The iron interstitial in rhombohedral LaAlO3 [R-3c] (in the lowest-energy configuration along its migration path) was studied in HSE06 hybrid DFT (remark: rough, as the host's stress is far from linear; a rival form or path lies close; the supercell may bias an open shell's anisotropy; not checked against measurements), where its lowest eigenvalue of the elastic dipole tensor in charge state +3, with the Fermi level at the VBM (positive for lattice expansion) equals 16.1 eV, its intermediate principal double-force moment of the defect (elastic dipole, positive = expansive), charge +3, Fermi level at the top of the valence band equals 19.1 eV and its largest principal value of the elastic dipole tensor in charge state +3 with the Fermi level at the VBM (positive for lattice expansion) equals 40.3 eV.